First-principles data

Compound & Symmetry & System & Method & Computed energy gap [eV] \\
\hline
Co$_3$FePd$_2$ & P3m1, no. 156 & (11$\bar{2}$0) surface, film 7.8 angstroms in thickness & HSEsol & 0.00 \\
MgCdZn3Te5 & R3m & (11-20) surface, 8.8 Å film & vdW-DF2 & 1.58 \\